trigonal CoS in P-3m1, trigonal, bismuth dopant on a cobalt site, site fraction 1/18 by HSE => net spin moment of the cell 34 μB, largest spin moment on one atom 2.481 μB